Computed values

DFT-LDA predicts that PdAuAg2 in P-3m1 has a ΔE_f of 0.34 eV/atom.

r2SCAN meta-GGA gives Mg2ZnS2Se in Cmc21 a volume per atom of 22.7 Å³/atom.

DFT (PBEsol) predicts that Ag3SbO4 in C2/c has a calculated E_gap of 0.00 eV.

HSE06 hybrid DFT predicts that NaBrF6 in R-3m (remark: doubtful: the cell is unstable against strain in DFT) has a stiffness matrix element C11 of -11.40 GPa, a stiffness matrix element C12 of 52.26 GPa, a stiffness matrix element C13 of 19.75 GPa, a stiffness matrix element C33 of 40.76 GPa and a stiffness matrix element C44 of 1.55 GPa.

DFT-LDA gives TeAsBr in P2_1/m a m_e* of 0.33 m₀.

r2SCAN meta-GGA predicts that In8NAs7 in R3 (+1.5% shear strain between [1-100] and [0001]) has an average nearest-neighbor distance of 2.494 Å, a shortest center-to-vertex distance in the As coordination polyhedron of 2.597 Å and a distance from arsenic to the furthest atom in its first coordination sphere of 2.797 Å.

GFN1-xTB (tight binding) gives B3N2P in Fmm2 a calculated E_gap of 0.43 eV.

HISS+SOC predicts that SnInAg in C2/m has a calculated E_gap of 0.00 eV.

HSE06 hybrid DFT gives CaMg2Pt in Cmcm an average DOS within approximately ±0.2 eV of the Fermi level of 0.415 states/eV per atom.

DFT-LDA gives Ag3Mg5 in Cmmm (remark: doubtful: it includes the strain energy of another functional's geometry) a ΔE_f of -0.20 eV/atom.

AM05 gives Cr7Sn in Pm-3 (on the lattice of Cr7Ge) an average DOS within approximately ±0.2 eV of the Fermi level of 0.870 states/eV per atom.

r2SCAN meta-GGA gives thoreaulite (SnTa2O6) a unit cell dimension a of 17.29 Å, a unit-cell edge length b of 4.877 Å, a length of lattice vector c of 5.563 Å, a density of 8.168 g/cm3, an average nearest-neighbor distance of 1.938 Å and a ∠(a, c) of the conventional cell of 91.36 °.

DFT (PBEsol) predicts that Cd6S3SeTe2 in Cm has a unit cell dimension a of 15.93 Å, a unit-cell edge length b of 4.318 Å, a length of lattice vector c of 10.27 Å, a density of 5.394 g/cm3, an average nearest-neighbor distance of 2.595 Å and a ∠(a, c) of the conventional cell of 105.7 °.

r2SCAN meta-GGA gives Fe4Ni3Co in R3m a volume per atom of 11.3 Å³/atom.

HSE06 hybrid DFT predicts that SnZnSCl2 in Cmcm (uniaxial strain ∥ [001]: -1.6%) has a calculated E_gap of 3.09 eV.

PET-MAD-S 1.6 (machine-learned potential) predicts that Hf5Al in P-62m has a bulk modulus K of 92 GPa.

DFT (PBEsol) gives Lu2SnO in P4/nmm a ΔE_f of -1.89 eV/atom.

PET-MAD-S 1.6 (machine-learned potential) gives Al2ZnGeN4 in I-42m a bulk modulus K of 194 GPa.

DFT (PBEsol) predicts that MnCo8 in I4/mmm has an average DOS within approximately ±0.2 eV of the Fermi level of 1.071 states/eV per atom, an electron spin polarization in an energy window around E_F of -49.71 % and a highest spin moment of any atom of 2.844 μB.

DFT-LDA gives GaBN2 in Pmma (remark: doubtful: it includes the strain energy of another functional's geometry) a ΔE_f of -0.86 eV/atom.

r2SCAN meta-GGA gives AuY4AsSe2 in P-1 a volume per atom of 24.6 Å³/atom.

HSE06 hybrid DFT gives BiTi2Ta2Sb in I4mm a calculated E_gap of 0.00 eV.

rev-vdW-DF2 gives Y2La2O4I3Br in I4mm (remark: doubtful) a harmonic average of the effective mass of holes over crystal directions of 0.698 m₀.

HSE06 hybrid DFT gives Ba6NiAu in P-31c a lowest Γ-point phonon frequency excluding acoustic modes (imaginary reported as negative) of 25.86 cm^-1.

DFT (PBEsol) predicts that Ga2Fe6N in Fm-3m (remark: doubtful: the cell is unstable against strain in DFT) has a shear modulus (VRH average) of 77.34 GPa, a Hill Young's modulus E_H of 209.0 GPa, a stiffness matrix element C11 of 291.4 GPa, a stiffness matrix element C12 of 205.7 GPa, a stiffness matrix element C44 of 114.7 GPa and a ν_H of 0.351.

GW (G₀W₀@r2SCAN) gives NbBi3O7 in C222_1 a calculated E_gap of 2.95 eV.

PET-OMat-S (machine-learned potential) predicts that InCuRhZr in F-43m has a ΔE_f of -0.45 eV/atom.

HSE06 hybrid DFT gives CdPb2S3 in I4/mmm (biaxial ε_∥ = +1%, (110) plane) a perpendicular strain ε_⊥ along the (110) normal of -0.229 %.

PBEsol+D3(BJ) predicts that Be3Pb3S2Se4 in Cm has a calculated E_gap of 0.57 eV.

mBEEF gives Ga5NiMoTi in Pmm2 (remark: doubtful: it includes the strain energy of another functional's geometry) a ΔE_f of -0.33 eV/atom.

SOGGA gives NiZr8 in I4/mmm an average DOS within approximately ±0.2 eV of the Fermi level of 1.491 states/eV per atom.

DFT (PBEsol) gives ZnBr3 in C2 a lowest Γ-point phonon frequency excluding acoustic modes (imaginary reported as negative) of 30.52 cm^-1, a ⟨ε_∞⟩ of 3.861 and a long-wavelength index of refraction (isotropic average) of 1.965.